Computed values

Formula & Method & Remark & Shortest interatomic distance to Se at the equilibrium adsorption site (lowest in energy) [Å] & Δz from the clean surface's topmost atom, at the most stable binding site [Å] & Bader charge q in the most favorable site [e] & Unsigned Hirshfeld spin moment of the adatom in its ground-state adsorption site [μ_B] \\
\hline
a single Mn adatom on monolayer 1T-HfSe2 & r²SCAN+rVV10 & may depend on the cell and k-mesh & 2.40 & 0.84 & 1.01 & 4.24 \\
one Co adatom on monolayer WSe2 stretched biaxially by 3% & r²SCAN+rVV10 & the adatom is metastable, as it's lower once it enters or rearranges the surface & 2.23 & 0.93 & 0.35 & 1.23 \\